DFT results

Cu34Ga11Al6 (space group R3m, No. 160)
functional: PBEsol
shear modulus μ: 71 GPa
elastic modulus (E): 183 GPa

Rh3BO6 (space group Pnma, No. 62)
functional: HSE06
calculated minimum direct band gap: 2.25 eV

BaSr2Fe2N4 (space group Pnnm, No. 58)
functional: r2SCAN
calculated minimum direct band gap: 0.54 eV

Ca3AlGe2 (space group Pnma, No. 62)
functional: r2SCAN
remark: the magnetic order is undecided
maximum local magnetic moment: 0.03 μ_B
saturation magnetization: 0.03 T
magnitude of the spin polarization at the Fermi level: 7 %

AgHgCdTe3(100) slab (space group P-1, No. 2)
functional: r2SCAN+rVV10
specific surface energy: 0.36 J/m2

Ca3Mg5F16 (space group P2/c)
functional: HSE06
calculated minimum direct band gap: 8.90 eV

Ac2MgIr (space group Fm-3m, No. 225)
functional: r2SCAN+rVV10
mass density: 9.85 g cm⁻³
signed distance to the hull of all other phases (positive above): 290 meV/atom
atomisation energy per atom: 4.46 eV atom⁻¹
N(EF): 0.58 per eV per atom

La3Bi2Ga3O12 (space group Ia-3d)
functional: r2SCANh
calculated minimum direct band gap: 3.03 eV
mass density: 7.06 g cm⁻³
signed distance to the hull of all other phases (positive above): 54 meV/atom